Calculated properties

## substitutional Mn at the Al site of the Σ5 (310)[001] symmetric tilt grain boundary in CsCl-type IrAl, solute on the roomiest Al site, 0.85 nm² of boundary per solute atom
r²SCAN results
remark: not checked against measurements
E_seg relative to a substitutional site in bulk IrAl (negative if bound): -0.06 eV